TiSi3O8 (space group P3m1)
functional: r²SCAN
remark: doubtful: it includes the strain energy of another functional's geometry
formation enthalpy: -3.0 eV atom⁻¹

SrAl3Ga (space group Cmme)
functional: PBE+D3(BJ)
remark: doubtful: it includes the strain energy of another functional's geometry
formation enthalpy: -0.3 eV atom⁻¹